Calculated properties

LaCuS2 (Pnma) was studied in HSE06, where its enthalpy of formation equals -1.63 eV atom⁻¹.

Within r2SCAN, the lutetium scandium silver oxide LuScAg$_4$O$_8$ (I-4) is found to have an enthalpy of formation of -1.46 eV atom⁻¹.

Within HSE06, scheelite-type rubidium perrhenate is found to have an enthalpy of formation of -1.87 eV atom⁻¹. As measured, RbReO4 (I41/a) has a formation enthalpy of -1102.9 kJ/mol (298 K).

Within HSE06, the Co-Zn compound Co$_4$Zn (I4/m) (remark: doubtful: it includes the strain energy of another functional's geometry) is found to have an enthalpy of formation of -0.07 eV atom⁻¹.